Calculations on V3ZrS3Se5 (space group Cm) with rev-vdW-DF2 yield a N(E) within ~0.4 eV of E<sub>F</sub> of 0.682 states/eV per atom, a spin polarization near the Fermi level of 36.10 % and a highest spin moment of any atom of 1.018 μ_B.

Calculations on HfMnIr (space group Imma, no. 74) with BLYP (remark: doubtful: it includes the strain energy of another functional's geometry) yield a formation energy of -0.63 eV/atom.

Calculations on SrSnSe<sub>2</sub> (space group Pmc2<sub>1</sub>, no. 26) with r2SCAN meta-GGA yield a V/N of 30.2 Å³ per atom.

Calculations on Mg<sub>5</sub>BeSSe<sub>5</sub> (space group R3, no. 146) with DFT (PBEsol) yield a V/N of 23.8 Å³ per atom.

With r2SCAN meta-GGA, we obtain for BaCaSbBr (space group R-3m, no. 166) an a-axis length of 5.251 Å, a lattice parameter c of 39.00 Å, a ρ<sub>calc</sub> of 4.056 g cm⁻³ and an average distance from each atom to its closest neighbor of 3.210 Å.

With r2SCAN meta-GGA, we obtain for Sc<sub>5</sub>AlGaN<sub>7</sub> (space group R3m, no. 160) a V/N of 10.7 Å³ per atom.

With TM, we obtain for Fe2PtPd2Ni2 (space group C2/m) a N(E) within ~0.2 eV of E<sub>F</sub> of 0.854 states/eV per atom, a spin polarization near the Fermi level of -71.16 % and a highest spin moment of any atom of 3.039 μ_B.

Calculations on RuRhFe<sub>2</sub>P<sub>4</sub> (space group Pm, no. 6) with r2SCAN meta-GGA (remark: doubtful) yield a total magnetic moment per atom of 0.08 Bohr magnetons per atom.

Calculations on W5Cu (space group C2/m) with DFT (PBEsol) (remark: without LO-TO splitting) yield a highest-frequency Γ mode without LO–TO splitting of 219 cm^-1.

Calculations on W3MoS8 (space group P-6m2) with r2SCAN+D3(BJ) (remark: doubtful: it includes the strain energy of another functional's geometry) yield a formation energy of -1.02 eV/atom.

With r2SCAN0, we obtain for C<sub>9</sub>H<sub>6</sub>FeO<sub>8</sub> (space group P-1, no. 2) (under an applied pressure of 1.5 GPa) a calculated minimum direct band gap of 4.728 eV.

With PET-OMAD-S (machine-learned potential), we obtain for CdHg4S2Se3 (space group Imm2) (remark: without LO-TO splitting) a highest-frequency Γ mode without LO–TO splitting of 250 cm^-1.